orthorhombic Na2Zn2Si2O7 [#40] | r²SCAN | root mean square displacement (RMSD) of Na along the crystallographic a axis at 298 K: 0.115 angstrom | RMS atomic displacement (Na, b axis, 298 K): 0.139 angstrom | root-mean-square displacement of sodium along the c axis at 298 K: 0.114 angstrom | root mean square displacement (RMSD) of Zn along the crystallographic a axis at 298 K: 0.092 angstrom | RMS atomic displacement (Zn, b axis, 298 K): 0.085 angstrom | root-mean-square displacement of zinc along the c axis at 298 K: 0.085 angstrom
tetragonal Cs2PdI2Br4 [#139], hole-type charge carriers | HSE06 + SOC | peak thermoelectric power factor per relaxation time at room temperature for a thermopower magnitude of 100 μV/K or more: 8.3 ×10¹⁰ W/(m K² s)
beta-BaZrF6, n-type conduction | r2SCAN + SOC (remark: The electrons are so heavy that they may hop rather than move in bands, which the calculation assumes) | largest ratio of power factor to scattering time at room temperature: 7.9 ×10¹⁰ W/(m K² s) | largest ratio of power factor to scattering time at 600 K: 9.4 ×10¹⁰ W/(m K² s) | largest ratio of power factor to scattering time at 900 K: 9.8 ×10¹⁰ W/(m K² s)
orthorhombic La3BiO4Se3 [#38] | r2SCAN + SOC | intrinsic Seebeck coefficient at 900 K with DOS scattering: 438 μV/K
trigonal MnSnTeO6 [#163], 300 K | r2SCAN+U | wavenumber below which vibrational modes carry 50% of the heat current: 70 1/cm | wavenumber below which vibrational modes carry 90% of the heat current: 194 1/cm
AgPdF6 [P-1] | r²SCAN | average Ag vibrational frequency ωav: 144 1/cm | average Pd vibrational frequency ωav: 270 1/cm | average F vibrational frequency ωav: 308 1/cm
monoclinic BaGe(AsO4)2 [#12], 300 K | r²SCAN | median free path ℓ of the phonons that carry heat: 5.1 nm | median phonon group velocity (heat-carrying modes): 2.6 km/s | median phonon lifetime (heat-carrying modes): 2.5 ps
orthorhombic Ba2MgBi2 [#36] | r2SCAN+rVV10 and r2SCAN | largest thickness-shear coupling k²: 9.2 % | highest transverse thin-film piezoelectric coefficient e31,f: 0.64 C/m2 | largest energy harvesting figure of merit e31,f²/ε: 2.8 GPa
triclinic SrSb2F12 [#2] | r2SCAN+rVV10 and r2SCAN | electron polaron coupling constant α: 5.34 | polaronic binding energy of a conduction electron: 203 meV | electron-polaron mass m_pol: 3.5 m₀ | average LO phonon energy: 35 meV
triclinic Fe2GeO5 [#2] | r2SCAN+U | formation energy: -1.75 eV/atom
orthorhombic Sb2Se3 [Pnma], holes | HSE06 + SOC | thermoelectric power (TEP) at 600 K with doping of 1e+18 per cubic centimetre: 655 μV/K | thermoelectric power (TEP) at 600 K with doping of 1e+19 per cubic centimetre: 457 μV/K | thermoelectric power (TEP) at 600 K with doping of 1e+20 per cubic centimetre: 260 μV/K | thermoelectric power (TEP) at 600 K with doping of 1e+21 per cubic centimetre: 93 μV/K
tetragonal MgHfN2 [#141], 300 K | r²SCAN | median free path ℓ of the phonons that carry heat: 240 nm | median phonon group velocity (heat-carrying modes): 4.1 km/s | median phonon lifetime (heat-carrying modes): 59 ps
Li3Hg [Fm-3m] | r²SCAN | highest phonon energy ħω_max: 48 meV
Sm3TaO7 [C2221], at 600 K | r²SCAN | intragrain lattice thermal conductivity along a for a grain size of 100 nm: 1.3 W/(m·K) | single-grain lattice thermal conductivity κl (b axis, 100 nm grain): 1.5 W/(m·K) | κL along c in a single 100 nm grain: 2.0 W/(m·K)
BaCu2V2O8 [I-42d] | r²SCAN | root-mean-square displacement of oxygen along the c axis at 298 K: 0.093 angstrom | √⟨u_⊥c²⟩ of O at 298 K: 0.101 angstrom
tetragonal Ag2InAlTe4 [#82] | r²SCAN | lattice dilation term of the bandgap temperature coefficient at room temperature: -0.06 meV/K | band gap shift due to zero-point lattice expansion: -12 meV | lattice-expansion term of the band-gap renormalisation at room temperature: -21 meV